When CdPt2Sr2 [Immm] (relaxed using the r2SCAN functional, a the shortest axis and c the longest) is calculated with HSE06 hybrid DFT, the ballistic conductance per unit area across the (001) plane is 0.323 ×10¹⁵ S/m², the ballistic conductance per unit area across the (100) plane is 0.502 ×10¹⁵ S/m², the ballistic conductance per unit area across the (010) plane is 0.479 ×10¹⁵ S/m², the ballistic conductance per unit area across the (110) plane is 0.512 ×10¹⁵ S/m², the ballistic conductance per unit area across the (101) plane is 0.498 ×10¹⁵ S/m² and the ballistic conductance per unit area across the (011) plane is 0.457 ×10¹⁵ S/m².
We ran LAK on W2NiB2 [Immm] (r2SCAN structure, axes a < b < c) and found that its ballistic conductance per unit area across the (111) plane is 0.420 ×10¹⁵ S/m².
When α′-Ag3In [Pm-3m] is calculated with DFT (PBEsol) (remark: not checked against measurements), the ballistic conductance per unit area across the (001) plane is 0.805 ×10¹⁵ S/m², the ballistic conductance per unit area across the (110) plane is 0.854 ×10¹⁵ S/m², the ballistic conductance per unit area across the (111) plane is 0.835 ×10¹⁵ S/m² and the mean ballistic G/A, averaged over all planes is 0.833 ×10¹⁵ S/m².
We ran DFT (PBEsol) on Al3Pt5 [Pbam] (r2SCAN cell and atomic positions, with b > a > c) and found that its ballistic conductance per unit area across the (001) plane is 0.341 ×10¹⁵ S/m², its ballistic conductance per unit area across the (100) plane is 0.310 ×10¹⁵ S/m², its ballistic conductance per unit area across the (010) plane is 0.442 ×10¹⁵ S/m², its ballistic conductance per unit area across the (110) plane is 0.351 ×10¹⁵ S/m², its ballistic conductance per unit area across the (101) plane is 0.332 ×10¹⁵ S/m² and its ballistic conductance per unit area across the (011) plane is 0.365 ×10¹⁵ S/m².
We ran r2SCAN meta-GGA on PdSbSe [P213] (r2SCAN-relaxed structure) and found that its ballistic conductance per unit area across the (001) plane is 0.301 ×10¹⁵ S/m², its ballistic conductance per unit area across the (110) plane is 0.283 ×10¹⁵ S/m² and its ballistic conductance per unit area across the (111) plane is 0.285 ×10¹⁵ S/m².
When W [Im-3m] (r2SCAN-relaxed structure) is calculated with r2SCAN+SOC, the ballistic conductance per unit area across the (001) plane is 0.764 ×10¹⁵ S/m², the ballistic conductance per unit area across the (110) plane is 0.695 ×10¹⁵ S/m² and the ballistic conductance per unit area across the (111) plane is 0.734 ×10¹⁵ S/m².
When rock salt SeY (r2SCAN-relaxed structure) is calculated with r2SCAN+SOC (remark: the lattice has imaginary phonons at 295 K in one or more functionals), the ballistic conductance per unit area across the (001) plane is 0.640 ×10¹⁵ S/m², the ballistic conductance per unit area across the (110) plane is 0.709 ×10¹⁵ S/m² and the ballistic conductance per unit area across the (111) plane is 0.734 ×10¹⁵ S/m².
We ran LAK on B2CaIr2 [Fddd] (relaxed using the r2SCAN functional, a the shortest axis and c the longest) and found that its ballistic conductance per unit area across the (001) plane is 0.131 ×10¹⁵ S/m², its ballistic conductance per unit area across the (100) plane is 0.152 ×10¹⁵ S/m², its ballistic conductance per unit area across the (010) plane is 0.231 ×10¹⁵ S/m², its ballistic conductance per unit area across the (110) plane is 0.181 ×10¹⁵ S/m², its ballistic conductance per unit area across the (101) plane is 0.163 ×10¹⁵ S/m² and its ballistic conductance per unit area across the (011) plane is 0.202 ×10¹⁵ S/m².
We ran LAK on rock salt SY (remark: not checked against measurements) and found that its ballistic conductance per unit area across the (001) plane is 0.708 ×10¹⁵ S/m², its ballistic conductance per unit area across the (110) plane is 0.760 ×10¹⁵ S/m², its ballistic conductance per unit area across the (111) plane is 0.780 ×10¹⁵ S/m² and its mean ballistic G/A, averaged over all planes is 0.750 ×10¹⁵ S/m².
When CrB-type HfAl [Cmcm] is calculated with r2SCAN meta-GGA (remark: not checked against measurements), the ballistic conductance per unit area across the (111) plane is 0.730 ×10¹⁵ S/m² and the mean ballistic G/A, averaged over all planes is 0.595 ×10¹⁵ S/m².
We ran DFT (PBEsol) on YNi4P2 [P42/mnm] (r2SCAN structure) and found that its ballistic conductance per unit area across the (001) plane is 0.538 ×10¹⁵ S/m², its ballistic conductance per unit area across the (100) plane is 0.396 ×10¹⁵ S/m², its ballistic conductance per unit area across the (110) plane is 0.411 ×10¹⁵ S/m², its ballistic conductance per unit area across the (101) plane is 0.517 ×10¹⁵ S/m² and its ballistic conductance per unit area across the (111) plane is 0.501 ×10¹⁵ S/m².
We ran r2SCAN meta-GGA on Ge2Ir2La [P4/nmm] (r2SCAN-relaxed structure) and found that its ballistic conductance per unit area across the (001) plane is 0.196 ×10¹⁵ S/m², its ballistic conductance per unit area across the (100) plane is 0.553 ×10¹⁵ S/m², its ballistic conductance per unit area across the (110) plane is 0.536 ×10¹⁵ S/m², its ballistic conductance per unit area across the (101) plane is 0.524 ×10¹⁵ S/m² and its ballistic conductance per unit area across the (111) plane is 0.521 ×10¹⁵ S/m².
We ran HSE06 hybrid DFT on PdSn [Pnma] (r2SCAN structure, axes b < a < c) and found that its ballistic conductance per unit area across the (111) plane is 0.479 ×10¹⁵ S/m².
We ran r2SCAN meta-GGA on La2Ni2Zn [Immm] (relaxed using the r2SCAN functional, a the shortest axis and c the longest) and found that its ballistic conductance per unit area across the (001) plane is 0.350 ×10¹⁵ S/m², its ballistic conductance per unit area across the (100) plane is 0.562 ×10¹⁵ S/m², its ballistic conductance per unit area across the (010) plane is 0.491 ×10¹⁵ S/m², its ballistic conductance per unit area across the (110) plane is 0.520 ×10¹⁵ S/m², its ballistic conductance per unit area across the (101) plane is 0.528 ×10¹⁵ S/m² and its ballistic conductance per unit area across the (011) plane is 0.469 ×10¹⁵ S/m².
We ran DFT (PBEsol) on ZrTi2O [Cmmm] (r2SCAN structure, axes c < a < b) and found that its ballistic conductance per unit area across the (001) plane is 0.411 ×10¹⁵ S/m², its ballistic conductance per unit area across the (100) plane is 0.592 ×10¹⁵ S/m², its ballistic conductance per unit area across the (010) plane is 0.577 ×10¹⁵ S/m², its ballistic conductance per unit area across the (110) plane is 0.591 ×10¹⁵ S/m², its ballistic conductance per unit area across the (101) plane is 0.498 ×10¹⁵ S/m² and its ballistic conductance per unit area across the (011) plane is 0.449 ×10¹⁵ S/m².
When AgCd [Pm-3m] (r2SCAN-relaxed structure) is calculated with HSE06 hybrid DFT (remark: the lattice has imaginary phonons at 295 K in one or more functionals), the ballistic conductance per unit area across the (001) plane is 0.819 ×10¹⁵ S/m², the ballistic conductance per unit area across the (110) plane is 0.797 ×10¹⁵ S/m² and the ballistic conductance per unit area across the (111) plane is 0.848 ×10¹⁵ S/m².
We ran r2SCAN meta-GGA on alpha-Pt2Si (r2SCAN-relaxed structure) and found that its ballistic conductance per unit area across the (001) plane is 0.985 ×10¹⁵ S/m², its ballistic conductance per unit area across the (100) plane is 0.499 ×10¹⁵ S/m², its ballistic conductance per unit area across the (110) plane is 0.543 ×10¹⁵ S/m², its ballistic conductance per unit area across the (101) plane is 0.697 ×10¹⁵ S/m² and its ballistic conductance per unit area across the (111) plane is 0.628 ×10¹⁵ S/m².
We ran r2SCAN meta-GGA on LiCaSi2 [Pnma] (r2SCAN structure, axes b < a < c) and found that its ballistic conductance per unit area across the (111) plane is 0.349 ×10¹⁵ S/m².
We ran r2SCAN meta-GGA on tetragonal PdO [P42/mmc] (r2SCAN structure) (remark: it has a gap, or nearly one, in some functional, so may be no metal) and found that its ballistic conductance per unit area across the (001) plane is 0.0883 ×10¹⁵ S/m², its ballistic conductance per unit area across the (100) plane is 0.118 ×10¹⁵ S/m², its ballistic conductance per unit area across the (110) plane is 0.122 ×10¹⁵ S/m², its ballistic conductance per unit area across the (101) plane is 0.114 ×10¹⁵ S/m² and its ballistic conductance per unit area across the (111) plane is 0.120 ×10¹⁵ S/m².
We ran r2SCAN meta-GGA on GaLi2 [Cmcm] (r2SCAN cell and atomic positions, with b > a > c) and found that its ballistic conductance per unit area across the (001) plane is 0.560 ×10¹⁵ S/m², its ballistic conductance per unit area across the (100) plane is 0.457 ×10¹⁵ S/m², its ballistic conductance per unit area across the (010) plane is 0.353 ×10¹⁵ S/m², its ballistic conductance per unit area across the (110) plane is 0.451 ×10¹⁵ S/m², its ballistic conductance per unit area across the (101) plane is 0.499 ×10¹⁵ S/m² and its ballistic conductance per unit area across the (011) plane is 0.566 ×10¹⁵ S/m².
We ran HSE06 hybrid DFT on Cu2InLa2 [P4/mbm] (r2SCAN-relaxed structure) and found that its ballistic conductance per unit area across the (001) plane is 0.441 ×10¹⁵ S/m², its ballistic conductance per unit area across the (100) plane is 0.335 ×10¹⁵ S/m², its ballistic conductance per unit area across the (110) plane is 0.327 ×10¹⁵ S/m², its ballistic conductance per unit area across the (101) plane is 0.441 ×10¹⁵ S/m² and its ballistic conductance per unit area across the (111) plane is 0.435 ×10¹⁵ S/m².
We ran LAK on InLuRh [Pnma] (r2SCAN cell and atomic positions, with c > a > b) and found that its ballistic conductance per unit area across the (111) plane is 0.501 ×10¹⁵ S/m².
When CaPtSb [Pnma] (r2SCAN cell and atomic positions, with c > a > b) is calculated with r2SCAN meta-GGA, the ballistic conductance per unit area across the (111) plane is 0.439 ×10¹⁵ S/m².
We ran r2SCAN meta-GGA on Al2BaSi2 [Pnma] (r2SCAN cell and atomic positions, with c > a > b) (remark: its Fermi surface is small, so slight doping could change this greatly) and found that its ballistic conductance per unit area across the (111) plane is 0.0511 ×10¹⁵ S/m².
We ran r2SCAN+SOC on B4Y [P4/mbm] (r2SCAN-relaxed structure) and found that its ballistic conductance per unit area across the (001) plane is 0.329 ×10¹⁵ S/m², its ballistic conductance per unit area across the (100) plane is 0.206 ×10¹⁵ S/m², its ballistic conductance per unit area across the (110) plane is 0.200 ×10¹⁵ S/m², its ballistic conductance per unit area across the (101) plane is 0.298 ×10¹⁵ S/m² and its ballistic conductance per unit area across the (111) plane is 0.279 ×10¹⁵ S/m².
When CuGe2La [Cmcm] (r2SCAN cell and atomic positions, with b > a > c) is calculated with r2SCAN meta-GGA, the ballistic conductance per unit area across the (001) plane is 0.320 ×10¹⁵ S/m², the ballistic conductance per unit area across the (100) plane is 0.342 ×10¹⁵ S/m², the ballistic conductance per unit area across the (010) plane is 0.199 ×10¹⁵ S/m², the ballistic conductance per unit area across the (110) plane is 0.339 ×10¹⁵ S/m², the ballistic conductance per unit area across the (101) plane is 0.307 ×10¹⁵ S/m² and the ballistic conductance per unit area across the (011) plane is 0.317 ×10¹⁵ S/m².
When Lu2Pt [Pnma] (r2SCAN cell and atomic positions, with c > a > b) is calculated with r2SCAN meta-GGA, the ballistic conductance per unit area across the (111) plane is 0.370 ×10¹⁵ S/m².
When As2Cu4K [R-3m] (r2SCAN-relaxed structure) is calculated with r2SCAN meta-GGA, the ballistic conductance per unit area across the (0001) plane is 0.0298 ×10¹⁵ S/m², the ballistic conductance per unit area across the (10-10) plane is 0.463 ×10¹⁵ S/m², the ballistic conductance per unit area across the (11-20) plane is 0.439 ×10¹⁵ S/m² and the ballistic conductance per unit area across the (10-11) plane is 0.458 ×10¹⁵ S/m².
When TaRhTe4 [Pmn21] (r2SCAN structure, axes a < b < c) is calculated with HSE06 hybrid DFT (remark: without dispersion, so weakly bound layers or chains may lie too far apart; its Fermi surface is small, so slight doping could change this greatly; this method found a gap on its coarse mesh, which may be false), the ballistic conductance per unit area across the (111) plane is 0.0387 ×10¹⁵ S/m².
When BCoRe [Pnma] (r2SCAN cell and atomic positions, with c > a > b) is calculated with r2SCAN meta-GGA, the ballistic conductance per unit area across the (111) plane is 0.651 ×10¹⁵ S/m².
When B6La3Ru8 [Fmmm] (relaxed using the r2SCAN functional, a the shortest axis and c the longest) is calculated with r2SCAN+SOC, the ballistic conductance per unit area across the (001) plane is 0.369 ×10¹⁵ S/m², the ballistic conductance per unit area across the (100) plane is 0.549 ×10¹⁵ S/m², the ballistic conductance per unit area across the (010) plane is 0.366 ×10¹⁵ S/m², the ballistic conductance per unit area across the (110) plane is 0.528 ×10¹⁵ S/m², the ballistic conductance per unit area across the (101) plane is 0.542 ×10¹⁵ S/m² and the ballistic conductance per unit area across the (011) plane is 0.397 ×10¹⁵ S/m².
When CaGaGe [P63/mmc] (r2SCAN-relaxed structure) is calculated with DFT (PBEsol), the ballistic conductance per unit area across the (0001) plane is 0.248 ×10¹⁵ S/m², the ballistic conductance per unit area across the (10-10) plane is 0.165 ×10¹⁵ S/m², the ballistic conductance per unit area across the (11-20) plane is 0.163 ×10¹⁵ S/m² and the ballistic conductance per unit area across the (10-11) plane is 0.173 ×10¹⁵ S/m².